Computed values

* PrSi2 (praseodymium disilicide) in #141: r²SCAN closest Si–Si contact distance 2.33 Å, nearest-neighbour Pr–Si distance 3.12 Å
* AgMnSe2 in #156: r²SCAN nearest-neighbour Ag–Se distance 2.53 Å, nearest-neighbour Mn–Se distance 2.56 Å
* AlBCr in #63: r²SCAN Fermi-level density of states 0.27 per eV per atom
* Ca2MgSb2 in #14: r²SCAN+rVV10 distance to the convex hull 27 meV atom⁻¹, atomisation energy per atom 3.40 eV/atom, D_calc 3.88 g cm⁻³, formation energy per atom including spin-orbit coupling -1.037 eV/atom
* AsCa2N3 in #64: HSE06 calculated direct gap Eg^dir 4.02 eV, calculated band gap with SOC 4.02 eV
* YMg2Pd5 in I4/mmm: r²SCAN (remark: metallic, and in good metals electrons carry most of the heat) κel at room temperature from the Wiedemann–Franz relation 83 W m⁻¹ K⁻¹, B/G 2.39, P-wave velocity VP 4.71 km s⁻¹, vt 2.44 km s⁻¹, Debye velocity 2.73 km s⁻¹, Debye characteristic temperature 320 K, minimum lattice thermal conductivity κ_min 0.83 W m⁻¹ K⁻¹
* LaAl12 in I4/mmm: r²SCAN real part of the dielectric function at 633 nm -41, imaginary part of the dielectric constant at a wavelength of 633 nm 30
* BaZnF4 in Cmc21: r²SCAN average electron effective mass 0.54 m₀
* KNaO4 in #13: r²SCAN Na quadrupolar coupling magnitude 1.45 MHz, highest-frequency Na NQR line 0.744 MHz
* Al2Cu4Mg3 in #12: r²SCAN mean Mg Bader volume 6.2 Å³, mean Cu Bader volume 21.4 Å³, mean Al Bader volume 15.2 Å³
* BCo2HfRu in #123: r²SCAN small-sphere absorption in water over the 400–700 nm range 8.8 μm²/μm³, small-sphere absorption in water over the 700–1350 nm range 3.6 μm²/μm³
* Co3NPt in #221: r²SCAN R(450 nm) 50 %, R(550 nm) 57 %, R(633 nm) 57 %, R(650 nm) 58 %
* CaLa4Si3O13 in P63: r²SCAN shifted to the HSE06 gap n⊥c (λ = 589 nm) 1.85, refractive index along the c axis at 589 nm 1.84 [lab value: CaLa4Si3O13 (P63/m): refractive index 1.857 (single crystal, in the basal plane, Nd-doped laser crystal), refractive index 1.823 (single crystal, along c, Nd-doped laser crystal)]
* InPd8Sb2 in #12: r²SCAN average interband contribution to Im(ε) in the 800–2500 nm range 39
* Ga4Mg5Zn in #123: r²SCAN Fermi-level density of states 0.31 per eV per atom
* LaPtSn3 in #11: r²SCAN nearest-neighbour Pt–Sn distance 2.62 Å, nearest-neighbour La–Sn distance 3.18 Å
* AlMn2Ru3 in #65: r²SCAN Vzz(Mn) 0.27 ×10²¹ V/m², (Vxx − Vyy)/Vzz at the Mn site 0.42, Mn quadrupolar coupling magnitude 2.15 MHz, highest-frequency Mn NQR line 0.624 MHz, Vzz(Al) 0.43 ×10²¹ V/m², (Vxx − Vyy)/Vzz at the Al site 0.23
* Pd8Pt2Al in C2/m: r²SCAN R(450 nm) 64 %, R(550 nm) 69 %, R(633 nm) 72 %, R(650 nm) 73 %
* Ag3PO4 (trisilver phosphate) in #31: r²SCAN nearest-neighbour P–O distance 1.54 Å, nearest-neighbour Ag–O distance 2.31 Å
* As3In3Y10 in #189: r²SCAN Y 4d PDOS at EF (states/eV/Y atom) 0.45, In 5s PDOS at EF (states/eV/In atom) 0.008, In 5p PDOS at EF (states/eV/In atom) 0.19, As 4s PDOS at EF (states/eV/As atom) 0.005, As 4p PDOS at EF (states/eV/As atom) 0.040
* C26H36Al2Cl6N2 in P-1: r²SCAN+rVV10 shifted to the HSE06 gap calculated absorption threshold measured from the band-gap energy 0.02 eV, photon energy hν at the 10 per micron onset of direct absorption 2.30 eV, linear absorption coefficient (direct transitions, 589 nm) 2.2 per μm, ideal solar cell efficiency η (thickness L = 0.5 μm, direct absorption) 10.5 %
* AsLi2Ni3O8 in #148: HSE06 maximum absolute local magnetic moment on Ni (atomic-sphere integration) 0.87 μB
* CaGe(SO4)3 in R3c: r²SCAN O 2p orbital occupancy per atom 4.9, occupied O 2p band centre relative to the VBM -2.93 eV
* P4S3I2 in I-42d: r²SCAN+rVV10 average Bader charge of P 0.51 e, average Bader charge of S -0.60 e, average Bader charge of I -0.13 e
* Fe2NiU in #123: r²SCAN absolute local spin moment on U including SOC 1.59 μB, absolute local spin moment on Fe including SOC 1.92 μB, absolute local spin moment on Ni including SOC 0.18 μB, net spin moment μS from a spin-orbit calculation 1.70 μB per formula unit
* CdGd2Pd2 in #127: r²SCAN compression modulus 85 GPa
* Lu3TaO7 in C2221: r²SCAN + spin-orbit coupling hole-band spin splitting 0.00 meV, valence-band spin-splitting coefficient α 0.05 eV Å, conduction-band spin-orbit splitting ΔSO 0.26 eV, energy separation of the spin-split conduction bands 6 meV, conduction-band spin-splitting coefficient α 0.17 eV Å
* La3CuIn3Ge2 in P-62m: r²SCAN compression modulus 67 GPa
* C3La3Mo in #63: r²SCAN average Bader charge of La 1.53 e, average Bader charge of Mo 0.69 e, average Bader charge of C -1.76 e
* MgTaNi4 in F-43m: r²SCAN Ta 5d PDOS at EF (states/eV/Ta atom) 0.77, Ni 3d PDOS at EF (states/eV/Ni atom) 0.83
* Cs3O8P2Sm in #164: r²SCAN shifted to the HSE06 gap n⊥c (λ = 589 nm) 1.70, refractive index along the c axis at 589 nm 1.67
* NiPo2 in #164: r²SCAN+rVV10 CIELAB lightness L* 86, CIELAB a* (+ red, − green) -1, yellowness (b*) 11, CIELAB chroma C* 11